Computed values

| formula | system | functional | remark | result |
|---|---|---|---|---|
| bare Mo(110) | Cl atom (in Cl2Ti; bonded to Ti, and to Mo of the surface; one of 2 alike) of reacted TiCl4 (split into Cl2Ti (on Mo) and 2 × Cl (on Mo)), coverage 0.89 per nm² | PBEsol ΔSCF on r2SCAN+rVV10 geometries | not checked against measurements; other products may be lower | ΔE_B(Cl 2p3/2) relative to Ti-bonded Cl in TiCl4 gas with the surface's pre-adsorption work function added -2.29 eV |
| clean (100) surface of silicon with p(2×2) ordering of buckled dimers | Cl atom (in Cl2Zr; bonded to Zr; one of 2 alike) of reacted ZrCl4 (split into Cl2Zr (on Si) and 2 × Cl (on Si)), 0.85 nm⁻² coverage | HSE06 ΔSCF on r2SCAN+rVV10 geometries | not checked against measurements; other products may be lower | Cl 2p3/2 binding energy shift relative to Cl bonded to Zr in gas-phase ZrCl4 -2.17 eV |
| bare Ir(111) | Cl atom (bonded to Al, and to Ir of the surface) of intact adsorbed AlMe2Cl, coverage 0.98 per nm² | RPBE ΔSCF on r2SCAN+rVV10 geometries | not checked against measurements; partly dissociated, with a bond stretched by over 18% | core-level Cl 2p3/2 binding-energy shift (relative to Cl bonded to Al in gaseous AlMe2Cl, after adding the adsorbate-free surface's work function) -1.41 eV |
| hydroxylated monoclinic HfO2(-111), with 2.3 terminal OH and 2.3 bridging OH per nm² | Cl atom (bonded to Hf of the surface; accepting an H bond from O) of reacted Si2Cl6 (split into Cl5Si2 (on Hf and O) and Cl (on Hf)), coverage 0.76 per nm² | r2SCAN ΔSCF on r2SCAN+rVV10 geometries | not checked against measurements; other products may be lower | Cl 2p3/2 binding energy shift relative to Cl bonded to Si in gas-phase Si2Cl6 -3.73 eV; initial-state contribution to the Cl 2p3/2 core-level shift relative to Cl bonded to Si in gas-phase Si2Cl6 -2.34 eV; final-state component ΔE_final of the Cl 2p3/2 shift from Cl bonded to Si in Si2Cl6 gas -1.39 eV |